Simulation summary

When the reaction SnH4(g) → SnH3* + H* (dissociative adsorption) at the two atoms of one dimer (bare Si and bare Si) on bare Si(001)-2×1 surface (2.36 nm² supercell) is calculated with RPBE//r2SCAN+rVV10 (remark: not checked against measurements), the E_ads before reaction (negative = bound) is -0.21 eV and the reaction energy from separated reactants to product is -1.92 eV.